Computed values

With HSE06 on r2SCAN geometries, we obtain for an In atom (neighbours O at 2.09, 2.10, 2.11, 2.13, 2.23 and 2.31 Å; nearest metal Ga at 2.99 Å; 2.71 Å from the defect) at interstitial H (charge 0; as H on metal; nearest metals Ga at 1.9 Å, Ga at 2.5 Å, In at 2.7 Å, Ga at 2.7 Å and In at 2.7 Å) in amorphous In-Ga oxide (In:Ga = 1:1) (remark: a learned potential made the glass; this method's Ga and In couplings were 30 to 70% too small in two measured radicals; the isotropic part lacks core polarization; this form is never the stable one in HSE06) an isotropic ¹¹⁵In hyperfine coupling of -58.2 MHz, a principal ¹¹⁵In hyperfine value (smallest in size) of -56.5 MHz, a principal ¹¹⁵In hyperfine value (middle in size) of -57.2 MHz and a principal ¹¹⁵In hyperfine value (largest in size) of -61.0 MHz.